WC gives CaCuP (space group P63/mmc) (remark: doubtful) an electronic density of states near the Fermi level (within about 0.4 eV) of 0.138 states/eV per atom.
DFT (PBE) gives an iron atom occupying a palladium lattice site (site 1 of 2) in Pd3Li3Al2 (space group Pmm2) (site fraction 1/12) an electronic density of states near the Fermi level (within about 0.4 eV) of 0.448 states/eV per atom, a degree of spin polarisation around EF of -11.24 %, a net spin magnetisation per cell of 3.13 μB and a maximum local spin moment of 2.828 μB.
DFT (PBEsol) predicts that a neutral palladium antisite on the silicon site (next to 4 Pd and 5 Pt) in PtPdSi (space group Amm2) (supercell size: 36 atoms) has an electronic density of states near the Fermi level (within about 0.4 eV) of 0.338 states/eV per atom.
rev-vdW-DF2 predicts that cupric oxide (space group P4_2/mmc) has an electronic density of states near the Fermi level (within about 0.4 eV) of 0.583 states/eV per atom.
PBE+D3(BJ) predicts that WVS2Te2 (space group P-6m2) has an electronic density of states near the Fermi level (within about 0.4 eV) of 0.430 states/eV per atom, a degree of spin polarisation around EF of -23.87 % and a maximum local spin moment of 0.672 μB.
RPBE predicts that a scandium atom occupying an yttrium lattice site in a sheet of YCI (site fraction 1/8) has an electronic density of states near the Fermi level (within about 0.4 eV) of 0.265 states/eV per atom.
DFT (PBEsol) gives dhcp aluminum (remark: doubtful) an electronic density of states near the Fermi level (within about 0.4 eV) of 0.445 states/eV per atom.
DFT (PBEsol) predicts that a gallium atom occupying a silicon lattice site (site 1 of 2) in ordered Ta0.5Nb0.5SiC2 (space group P3m1) (site fraction 1/8) has an electronic density of states near the Fermi level (within about 0.4 eV) of 0.335 states/eV per atom.
DFT (PBEsol) predicts that a neutral Ga-on-N antisite in GaAlNAs (space group P3m1) (36-atom cell) has an electronic density of states near the Fermi level (within about 0.4 eV) of 0.204 states/eV per atom.
DFT (r2SCAN) predicts that La2AuCuAl6 (space group P4mm) has an electronic density of states near the Fermi level (within about 0.4 eV) of 0.260 states/eV per atom.
r2SCAN+D3(BJ)-ATM gives a neutral molybdenum antisite on the titanium site in ordered Hf0.5Ti0.5MoSi2 (space group C2/m) (supercell size: 32 atoms) an electronic density of states near the Fermi level (within about 0.4 eV) of 0.380 states/eV per atom.
DFT (r2SCAN) predicts that HfNbO4 (space group P-4m2) (remark: doubtful) has an electronic density of states near the Fermi level (within about 0.4 eV) of 0.518 states/eV per atom.
DFT (PBEsol) gives a nitrogen atom occupying a carbon lattice site (site 2 of 3) in Ta2Si3C5 (space group I-4m2) (10% N substitution) an electronic density of states near the Fermi level (within about 0.4 eV) of 0.446 states/eV per atom.
DFT (PBEsol) gives Ta substituting for Zr in ZrPt3Si4 (space group Pm) (under -3% of biaxial strain in the (001) plane (on the ordered crystal's own axes), 1 in 4) an electronic density of states near the Fermi level (within about 0.4 eV) of 0.449 states/eV per atom.
DFT (PBE) gives a scandium atom occupying a niobium lattice site (site 1 of 3) in TaNbC (space group P3m1) (8.33% Sc substitution) an electronic density of states near the Fermi level (within about 0.4 eV) of 0.415 states/eV per atom.
DFT (r2SCAN) predicts that an antimony atom occupying a tin lattice site (site 1 of 2) in ordered Na0.5Li0.5Sn2As2 (space group P-1) (site fraction 1/12) has an electronic density of states near the Fermi level (within about 0.4 eV) of 0.218 states/eV per atom.
DFT (PBEsol) predicts that a tin atom occupying a thallium lattice site in Li3TlTe3 (space group Pm-3m) (site fraction 1/4) (remark: doubtful) has an electronic density of states near the Fermi level (within about 0.4 eV) of 0.302 states/eV per atom.
DFT (PBEsol) gives Al substituting for Si (3-fold site) in Si2CGe (space group Pmn21) (6.25% Al) an electronic density of states near the Fermi level (within about 0.4 eV) of 0.113 states/eV per atom.
DFT (PBEsol) gives a neutral molybdenum vacancy defect in Zr2NbMoN4 (space group Pmm2) (supercell size: 32 atoms) an electronic density of states near the Fermi level (within about 0.4 eV) of 0.388 states/eV per atom.
DFT (PBEsol) predicts that Pd6Te5Se (space group R32) has an electronic density of states near the Fermi level (within about 0.4 eV) of 0.525 states/eV per atom and a PdSe–PdTe mixing energy (P63/mmc endmembers as reference) of 7.164 meV per atom.
DFT (r2SCAN) gives Ti2MoIrSi4 (space group Pm) (remark: doubtful: the average over energy may be far from the value at the Fermi level itself, and can even change the other way) an electronic density of states near the Fermi level (within about 0.4 eV) of 0.535 states/eV per atom.
PBE+D3(BJ) gives a neutral niobium antisite on the molybdenum site (site 3 of 3) in NbMo3S8 (space group Pmm2) (supercell size: 24 atoms) (remark: doubtful) an electronic density of states near the Fermi level (within about 0.4 eV) of 0.364 states/eV per atom.
DFT-LDA gives a neutral titanium vacancy defect in Ti2AlC MAX phase (supercell size: 32 atoms) an electronic density of states near the Fermi level (within about 0.4 eV) of 0.560 states/eV per atom.
PW91 gives a neutral Zr-on-Pb antisite in Hf2ZrMoPb2 (space group C2/m) (36-atom cell) an electronic density of states near the Fermi level (within about 0.4 eV) of 0.681 states/eV per atom.